fluorite CaF2, substitutional Pb impurity at the Ca site | r2SCAN (remark: this charge state isn't settled) | nearest-neighbor Pb-F distance (charge state -4) 3.10 angstrom | off-center displacement of Pb (charge state -4) 0.77 angstrom